Calculated properties

Crystal	Functional	Atomic volume [Å3/atom]
L10 AgPd	r2SCAN	16.0